Computed values

the aqueous equilibrium [Ge(OH)4] + C3H4O4 ⇌ [Ge(C3H3O4)(OH)3(H2O)], ligand, in any protonation state: malonate
functional: PBE0-D3(BJ)/SMD//B3LYP-D4 with 12 explicit outer waters
remark: not checked against measurements, and ωB97M-V/SMD's mean absolute error on binding constants is 1.8 log units
log10(Keq) at T = 25 °C: -2.2

[Hf(OH)4(H2O)2](aq) + H4SiO4(aq) = [Hf(H3SiO4)(OH)3(H2O)2](aq) + H2O, ligand, in any protonation state: silicate
functional: ωB97M-V/SMD//B3LYP-D4 with 12 explicit outer waters
remark: not checked against measurements, and ωB97M-V/SMD's mean absolute error on binding constants is 1.8 log units
log10(Keq) at T = 25 °C: 4.1
ΔrG⦵(25 °C): -23.3 kJ mol⁻¹

[Si(OH)4](aq) + C6H6O(aq) = [Si(C6H5O)(OH)3](aq) + H2O, ligand, in any protonation state: phenolate
functional: ωB97M-V/C-PCM//B3LYP-D4 with no outer waters
remark: not checked against measurements, and ωB97M-V/SMD's mean absolute error on binding constants is 8.1 log units
log10(Keq) at T = 25 °C: -3.5

reaction [Zr(OH)2(H2O)6]²⁺ + NH2OH ⇌ [Zr(NH2O)(OH)(H2O)5]²⁺ + 2 H2O in aqueous solution, ligand, in any protonation state: hydroxylamine
functional: r2SCAN-D4/SMD//B3LYP-D4 with no outer waters
remark: not checked against measurements, and ωB97M-V/SMD's mean absolute error on binding constants is 8.1 log units
log10(Keq) at T = 25 °C: 8.3

association equilibrium [MoO4]²⁻ + HF ⇄ [MoO3F(OH)]²⁻ in aqueous medium
functional: r2SCAN-D4/SMD//B3LYP-D4 with no outer waters
remark: not checked against measurements, and ωB97M-V/SMD's mean absolute error on binding constants is 8.1 log units
log10(Keq) at T = 25 °C: 2.8

exchange reaction H4SiO4 + [WO3(OH)]⁻ ⇌ H2O + [WO3(H3SiO4)]⁻ in aq. solution, ligand, in any protonation state: silicate
functional: PBE0-D3(BJ)/SMD//B3LYP-D4 with no outer waters
remark: not checked against measurements, and ωB97M-V/SMD's mean absolute error on binding constants is 8.1 log units
log10(Keq) at T = 25 °C: 1.0

ligand exchange [Ge(OH)6]²⁻ + C4H6O6 → [Ge(C4H3O6)(OH)3]²⁻ + 3 H2O in water, ligand, in any protonation state: L-tartrate
functional: r2SCAN-D4/SMD//B3LYP-D4 with no outer waters
remark: not checked against measurements, and ωB97M-V/SMD's mean absolute error on binding constants is 8.1 log units
log10(Keq) at T = 25 °C: 28.1

exchange reaction H2O2 + [B(OH)4]⁻ ⇌ H2O + [B(HO2)(OH)3]⁻ in aq. solution, ligand, in any protonation state: peroxide
functional: r2SCAN-D4/SMD//B3LYP-D4 with 12 explicit outer waters
remark: not checked against measurements, and ωB97M-V/SMD's mean absolute error on binding constants is 1.8 log units
log10(Keq) at T = 25 °C: 0.2

exchange reaction H2O2 + [Sb(HO2)(OH)5]⁻ ⇌ H2O + [Sb(HO2)2(OH)4]⁻ in aq. solution, ligand, in any protonation state: peroxide
functional: ωB97M-V/SMD//B3LYP-D4 with no outer waters
remark: not checked against measurements, and ωB97M-V/SMD's mean absolute error on binding constants is 8.1 log units
log10(Keq) at T = 25 °C: -1.0
ΔrG⦵(25 °C): 5.8 kJ mol⁻¹

aqueous-phase conversion of [ZrCl(OH)3(H2O)2] to [ZrCl2(OH)2(H2O)2] with uptake of Cl⁻ and H⁺ and release of H2O
functional: DLPNO-CCSD(T)/CBS//B3LYP-D4 plus ωB97M-V/SMD solvation with no outer waters and a literature proton hydration energy
remark: not checked against measurements, and ωB97M-V/SMD's mean absolute error on binding constants is 8.1 log units
log10(Keq) at T = 25 °C: 10.0

ligand exchange between [MoO4]²⁻ and C3H6O3 in water (yielding [MoO3(C3H4O3)]²⁻ + H2O), ligand, in any protonation state: L-lactate
functional: r2SCAN-D4/SMD//B3LYP-D4 with 12 explicit outer waters
remark: not checked against measurements, and ωB97M-V/SMD's mean absolute error on binding constants is 1.8 log units
log10(Keq) at T = 25 °C: 2.9

the aqueous equilibrium [WO3(OH)]⁻ + Cl⁻ + H2O + H⁺ ⇌ [WO2Cl(OH)2(H2O)]⁻
functional: ωB97M-V/SMD//B3LYP-D4 with 12 explicit outer waters
remark: not checked against measurements, and ωB97M-V/SMD's mean absolute error on binding constants is 1.8 log units
log10(Keq) at T = 25 °C: 1.2
ΔrG⦵(25 °C): -6.7 kJ mol⁻¹

ligand exchange [Ti(OH)4(H2O)2] + C2H5NO2 → [Ti(C2H4NO2)(OH)3(H2O)] + 2 H2O in water, ligand, in any protonation state: acetohydroxamate
functional: PBE0-D3(BJ)/SMD//B3LYP-D4 with no outer waters
remark: not checked against measurements, and ωB97M-V/SMD's mean absolute error on binding constants is 8.1 log units
log10(Keq) at T = 25 °C: 11.6

the aqueous equilibrium [TaO(OH)3(H2O)2] + C7H6O2 ⇌ [Ta(C7H5O2)(OH)4(H2O)] + H2O, ligand, in any protonation state: benzoate
functional: LC-ωPBE-D3(BJ)/SMD//B3LYP-D4 with no outer waters
remark: not checked against measurements, and ωB97M-V/SMD's mean absolute error on binding constants is 8.1 log units
log10(Keq) at T = 25 °C: 5.7

the aqueous equilibrium [Zr(OH)4(H2O)2] + CH3O3S⁻ + H⁺ ⇌ [Zr(CH3O3S)(OH)3(H2O)2] + H2O, ligand, in any protonation state: methanesulfonate
functional: ωB97M-V/SMD//B3LYP-D4 with 12 explicit outer waters
remark: not checked against measurements, and ωB97M-V/SMD's mean absolute error on binding constants is 1.8 log units
log10(Keq) at T = 25 °C: 5.1
ΔrG⦵(25 °C): -28.9 kJ mol⁻¹

[Zr(OH)4(H2O)2](aq) + H4SiO4(aq) = [Zr(H3SiO4)(OH)3(H2O)2](aq) + H2O, ligand, in any protonation state: silicate
functional: DLPNO-CCSD(T)/CBS//B3LYP-D4 plus ωB97M-V/SMD solvation with no outer waters
remark: not checked against measurements, and ωB97M-V/SMD's mean absolute error on binding constants is 8.1 log units
log10(Keq) at T = 25 °C: 4.7

aqueous-phase ligand substitution step [Zr(OH)2(H2O)6]²⁺ + C2H4O2 ⇄ [Zr(C2H3O2)(OH)(H2O)6]²⁺ + H2O, ligand, in any protonation state: acetate
functional: ωB97M-V/C-PCM//B3LYP-D4 with no outer waters
remark: not checked against measurements, and ωB97M-V/SMD's mean absolute error on binding constants is 8.1 log units
log10(Keq) at T = 25 °C: 1.2

exchange reaction H2O2 + [CrO3(OH)]⁻ ⇌ H2O + [CrO2(O2)(OH)]⁻ in aq. solution, ligand, in any protonation state: peroxide
functional: LC-ωPBE-D3(BJ)/SMD//B3LYP-D4 with no outer waters
remark: not checked against measurements, and ωB97M-V/SMD's mean absolute error on binding constants is 8.1 log units
log10(Keq) at T = 25 °C: 2.0

ligand exchange between [HfF4(OH)2]²⁻ and HF in water (yielding [HfF5(OH)]²⁻ + H2O)
functional: DLPNO-CCSD(T)/CBS//B3LYP-D4 plus ωB97M-V/SMD solvation with no outer waters
remark: not checked against measurements, and ωB97M-V/SMD's mean absolute error on binding constants is 8.1 log units
log10(Keq) at T = 25 °C: 11.7

[SnF3(OH)(H2O)2](aq) + HF(aq) = [SnF4(H2O)2](aq) + H2O
functional: ωB97M-V/C-PCM//B3LYP-D4 with no outer waters
remark: not checked against measurements, and ωB97M-V/SMD's mean absolute error on binding constants is 8.1 log units
log10(Keq) at T = 25 °C: 5.2

[TaF3(OH)2(H2O)](aq) + HF(aq) = [TaF4(OH)(H2O)](aq) + H2O
functional: r2SCAN-D4/SMD//B3LYP-D4 with 12 explicit outer waters
remark: not checked against measurements, and ωB97M-V/SMD's mean absolute error on binding constants is 1.8 log units
log10(Keq) at T = 25 °C: 4.2

the aqueous equilibrium [Zr(OH)4(H2O)2] + C4H6O6 ⇌ [Zr(C4H3O6)(OH)(H2O)3] + 2 H2O, ligand, in any protonation state: L-tartrate
functional: ωB97M-V/SMD//B3LYP-D4 with no outer waters
remark: not checked against measurements, and ωB97M-V/SMD's mean absolute error on binding constants is 8.1 log units
log10(Keq) at T = 25 °C: 11.7
ΔrG⦵(25 °C): -66.6 kJ mol⁻¹

the aqueous equilibrium [VO2(OH)2]⁻ + H3PO4 ⇌ [VO2(H2PO4)(OH)]⁻ + H2O, ligand, in any protonation state: phosphate
functional: r2SCAN-D4/SMD//B3LYP-D4 with no outer waters
remark: not checked against measurements, and ωB97M-V/SMD's mean absolute error on binding constants is 8.1 log units
log10(Keq) at T = 25 °C: 4.3

ligand exchange between [Sn(OH)6]²⁻ and H3PO4 in water (yielding [Sn(HPO4)(OH)4(H2O)]²⁻ + H2O), ligand, in any protonation state: phosphate
functional: PBE0-D3(BJ)/SMD//B3LYP-D4 with 12 explicit outer waters
remark: not checked against measurements, and ωB97M-V/SMD's mean absolute error on binding constants is 1.8 log units
log10(Keq) at T = 25 °C: 10.0